amorphous phase of In-Ga-Zn-O with 1:1:2 cation stoichiometry, In atom (neighbours O at 2.06, 2.09 and 2.09 Å; nearest metal Zn at 3.05 Å; 1.82 Å from the defect) with the most spin in its sphere at an O vacancy (charge +1; the missing O was bonded to 1 In, 1 Ga and 2 Zn; nearest metals In at 1.8 Å, Zn at 2.4 Å, Zn at 2.4 Å, Ga at 2.7 Å and Zn at 3.4 Å) | DFT (r2SCAN) (remark: a learned potential made the glass; this form is never the stable one in HSE06) | spin-up minus spin-down s-electron count in the atomic PAW sphere 0.146 electrons | on-site p spin magnetisation within the PAW radius 0.109 electrons | d spin density integrated over the atom's PAW sphere -0.003 electrons
InGaZnO4 (amorphous, quench rate = 3 K/ps), In atom (neighbours O at 2.09, 2.14, 2.20, 2.24, 2.27 and 2.58 Å; nearest metal Ga at 3.14 Å; 4.97 Å from the defect) at an O vacancy holding one H (charge 0; as H on metal; the missing O was bonded to 1 In, 1 Ga and 1 Zn; nearest metals Ga at 2.0 Å, In at 2.0 Å, Zn at 2.1 Å, Zn at 2.8 Å and Ga at 3.0 Å) | LAK on r2SCAN geometries (remark: a learned potential made the glass; it may ionize in a larger cell; this form is never the stable one in HSE06) | spin-up minus spin-down s-electron count in the atomic PAW sphere 0.004 electrons | on-site p spin magnetisation within the PAW radius 0.000 electrons | d spin density integrated over the atom's PAW sphere 0.000 electrons
amorphous Ga2O3, Ga atom (neighbours O at 1.85, 1.86, 1.89, 1.95 and 2.31 Å; nearest metal Ga at 2.96 Å; 2.68 Å from the defect) at interstitial H (charge 0; as unbonded H; nearest metals Ga at 2.4 Å, Ga at 2.4 Å, Ga at 2.5 Å, Ga at 2.7 Å and Ga at 3.0 Å) | LAK on r2SCAN geometries (remark: a learned potential made the glass; this form is never the stable one in HSE06) | spin-up minus spin-down s-electron count in the atomic PAW sphere -0.002 electrons | on-site p spin magnetisation within the PAW radius -0.003 electrons | d spin density integrated over the atom's PAW sphere 0.000 electrons
amorphous Ga-Zn-O with Ga:Zn = 5:1, O atom (neighbours Ga at 1.84 Å (which has 4 O), Ga at 1.89 Å (5 O), Ga at 2.03 Å (5 O); H at 1.88 Å; 1.88 Å from the defect) at interstitial H (charge 0; as H on metal; nearest metals Ga at 2.0 Å, Ga at 2.4 Å, Ga at 2.9 Å, Ga at 3.0 Å and Ga at 3.0 Å) | DFT (r2SCAN) (remark: a learned potential made the glass; this form is never the stable one in HSE06) | spin-up minus spin-down s-electron count in the atomic PAW sphere 0.009 electrons | on-site p spin magnetisation within the PAW radius 0.115 electrons
amorphous In-Zn-O with In:Zn = 1:2, Zn atom (neighbours O at 1.92, 1.96, 1.96 and 2.07 Å; H at 1.79 Å; nearest metal Zn at 2.93 Å; 1.79 Å from the defect) at interstitial H (charge 0; as H on metal; nearest metals Zn at 1.7 Å, Zn at 1.8 Å, In at 2.3 Å, In at 2.7 Å and Zn at 3.5 Å) | HSE06 on r2SCAN geometries (remark: a learned potential made the glass; this form is never the stable one in HSE06) | spin-up minus spin-down s-electron count in the atomic PAW sphere -0.010 electrons | on-site p spin magnetisation within the PAW radius -0.006 electrons | d spin density integrated over the atom's PAW sphere 0.053 electrons
amorphous Ga-Zn-O with Ga:Zn = 1:1, Ga atom (neighbours O at 1.83, 1.84, 1.85 and 1.89 Å; nearest metal Zn at 2.98 Å; 4.67 Å from the defect) at an O vacancy (charge +1; the missing O was bonded to 1 Ga and 2 Zn; nearest metals Ga at 1.7 Å, Zn at 2.0 Å, Zn at 2.1 Å, Zn at 2.9 Å and Zn at 3.8 Å) | HSE06 on r2SCAN geometries (remark: a learned potential made the glass; this form is never the stable one in HSE06) | spin-up minus spin-down s-electron count in the atomic PAW sphere 0.002 electrons | on-site p spin magnetisation within the PAW radius 0.002 electrons | d spin density integrated over the atom's PAW sphere 0.001 electrons
amorphous phase of In-Ga-Zn-O with 2:3:1 cation stoichiometry, O atom (neighbours Ga at 1.82 Å (which has 3 O), Ga at 1.85 Å (4 O), Zn at 1.95 Å (4 O); 3.03 Å from the defect) at an O vacancy (charge +1; the missing O was bonded to 2 In and 2 Ga; nearest metals Ga at 1.9 Å, In at 2.3 Å, Ga at 2.5 Å, In at 2.8 Å and In at 3.6 Å) | HSE06 on r2SCAN geometries (remark: a learned potential made the glass; it may ionize in a larger cell; this form is never the stable one in HSE06) | spin-up minus spin-down s-electron count in the atomic PAW sphere 0.004 electrons | on-site p spin magnetisation within the PAW radius 0.035 electrons
amorphous phase of In-Ga-Zn-O with 1:1:4 cation stoichiometry, O atom (neighbours Ga at 1.87 Å (which has 4 O), Zn at 1.89 Å (4 O), Zn at 1.96 Å (3 O); 2.84 Å from the defect) at an O vacancy (charge +1; the missing O was bonded to 1 In and 2 Zn; nearest metals Zn at 1.8 Å, In at 1.9 Å, Zn at 1.9 Å, Zn at 2.9 Å and In at 3.0 Å) | LAK on r2SCAN geometries (remark: a learned potential made the glass; this form is never the stable one in HSE06) | spin-up minus spin-down s-electron count in the atomic PAW sphere 0.003 electrons | on-site p spin magnetisation within the PAW radius 0.061 electrons
amorphous phase of In-Ga-Zn-O with 1:3:2 cation stoichiometry, O atom (neighbours Ga at 1.83 Å (which has 4 O), Ga at 1.87 Å (4 O), Zn at 2.02 Å (4 O); 1.45 Å from the defect) at an O vacancy (charge +1; the missing O was bonded to 2 Ga and 1 Zn; nearest metals Ga at 1.6 Å, Zn at 1.9 Å, Ga at 2.5 Å, Ga at 3.0 Å and In at 3.5 Å) | LAK on r2SCAN geometries (remark: a learned potential made the glass; it may ionize in a larger cell; this form is never the stable one in HSE06) | spin-up minus spin-down s-electron count in the atomic PAW sphere 0.012 electrons | on-site p spin magnetisation within the PAW radius 0.046 electrons
amorphous In-Ga oxide (In:Ga = 1:5), O atom (neighbours Ga at 1.85 Å (which has 4 O), Ga at 1.95 Å (5 O), In at 2.11 Å (5 O); 2.94 Å from the defect) at an O vacancy (charge +1; the missing O was bonded to 1 In and 2 Ga; nearest metals Ga at 1.8 Å, Ga at 2.0 Å, In at 2.1 Å, Ga at 3.6 Å and Ga at 3.6 Å) | HSE06 on r2SCAN geometries (remark: a learned potential made the glass; this form is never the stable one in HSE06) | spin-up minus spin-down s-electron count in the atomic PAW sphere 0.007 electrons | on-site p spin magnetisation within the PAW radius 0.040 electrons
amorphous Ga-Zn oxide (Ga:Zn = 1:5), O atom (neighbours Ga at 1.85 Å (which has 3 O), Ga at 1.93 Å (5 O), Zn at 2.10 Å (4 O), Zn at 2.20 Å (4 O); 2.34 Å from the defect) at an O vacancy holding one H (charge 0; as H on metal; the missing O was bonded to 1 Ga and 3 Zn; nearest metals Ga at 1.7 Å, Zn at 2.1 Å, Zn at 2.1 Å, Zn at 2.5 Å and Ga at 3.2 Å) | HSE06 on r2SCAN geometries (remark: a learned potential made the glass; this form is never the stable one in HSE06) | spin-up minus spin-down s-electron count in the atomic PAW sphere 0.007 electrons | on-site p spin magnetisation within the PAW radius 0.064 electrons
amorphous In-Zn-O with In:Zn = 2:1, In atom (neighbours O at 2.06, 2.10, 2.11, 2.12 and 2.17 Å; nearest metal Zn at 3.05 Å; 4.15 Å from the defect) at an O vacancy holding two H (charge +1; as two H on metals; the missing O was bonded to 3 In and 1 Zn; nearest metals In at 2.2 Å, In at 2.2 Å, In at 2.5 Å, Zn at 2.6 Å and In at 3.3 Å) | LAK on r2SCAN geometries (remark: a learned potential made the glass; the structure isn't a minimum in HSE06; this form is never the stable one in HSE06) | spin-up minus spin-down s-electron count in the atomic PAW sphere -0.002 electrons | on-site p spin magnetisation within the PAW radius -0.002 electrons | d spin density integrated over the atom's PAW sphere 0.002 electrons
amorphous In-Ga-Zn oxide (In:Ga:Zn = 3:1:1), O atom (neighbours Ga at 2.11 Å (which has 5 O), In at 2.16 Å (6 O), In at 2.17 Å (6 O), In at 2.28 Å (4 O); 3.07 Å from the defect) at an O vacancy (charge +1; the missing O was bonded to 4 In; nearest metals In at 2.1 Å, In at 2.2 Å, In at 2.6 Å, In at 2.6 Å and In at 3.7 Å) | LAK on r2SCAN geometries (remark: a learned potential made the glass; the structure isn't a minimum in HSE06; it may ionize in a larger cell; this form is never the stable one in HSE06) | spin-up minus spin-down s-electron count in the atomic PAW sphere 0.007 electrons | on-site p spin magnetisation within the PAW radius 0.047 electrons
amorphous Ga-Zn-O with Ga:Zn = 1:2, Zn atom (neighbours O at 1.91, 1.91 and 2.10 Å; nearest metal Zn at 2.77 Å; 2.08 Å from the defect) with the most spin in its sphere at an O vacancy (charge +1; the missing O was bonded to 4 Zn; nearest metals Zn at 1.8 Å, Zn at 2.0 Å, Zn at 2.1 Å, Ga at 2.9 Å and Zn at 3.0 Å) | DFT (r2SCAN) (remark: a learned potential made the glass; this form is never the stable one in HSE06) | spin-up minus spin-down s-electron count in the atomic PAW sphere 0.041 electrons | on-site p spin magnetisation within the PAW radius 0.047 electrons | d spin density integrated over the atom's PAW sphere 0.006 electrons
amorphous phase of In-Ga-Zn-O with 1:2:1 cation stoichiometry, H atom (neighbours Ga at 1.62 Å (which has 3 O), In at 2.01 Å (4 O); nearest O at 2.51 and 2.69 Å) at an O vacancy holding one H (charge 0; as H on metal; the missing O was bonded to 1 In, 1 Ga and 1 Zn; nearest metals Ga at 1.8 Å, In at 2.1 Å, Zn at 2.5 Å, Ga at 2.9 Å and Zn at 3.1 Å) | HSE06 on r2SCAN geometries (remark: a learned potential made the glass; it may ionize in a larger cell; this form is never the stable one in HSE06) | spin-up minus spin-down s-electron count in the atomic PAW sphere 0.011 electrons
amorphous phase of In-Ga-Zn-O with 4:2:3 cation stoichiometry, H atom (neighbours Zn at 1.75 Å (which has 3 O), In at 1.96 Å (3 O); nearest O at 2.61 and 2.67 Å) at an O vacancy holding one H (charge 0; as H on metal; the missing O was bonded to 2 In and 1 Zn; nearest metals In at 1.8 Å, Zn at 2.0 Å, In at 2.2 Å, In at 3.5 Å and Ga at 3.5 Å) | LAK on r2SCAN geometries (remark: a learned potential made the glass; it may ionize in a larger cell; this form is never the stable one in HSE06) | spin-up minus spin-down s-electron count in the atomic PAW sphere 0.091 electrons
amorphous Ga-Zn-O with Ga:Zn = 2:1, O atom (neighbours Ga at 1.84 Å (which has 3 O), Ga at 1.88 Å (4 O), Zn at 1.97 Å (4 O); 2.86 Å from the defect) at an O vacancy holding one H (charge 0; as H on metal; the missing O was bonded to 3 Ga; nearest metals Ga at 1.7 Å, Ga at 1.9 Å, Ga at 2.2 Å, Zn at 3.1 Å and Ga at 3.1 Å) | HSE06 on r2SCAN geometries (remark: a learned potential made the glass; this form is never the stable one in HSE06) | spin-up minus spin-down s-electron count in the atomic PAW sphere 0.007 electrons | on-site p spin magnetisation within the PAW radius 0.065 electrons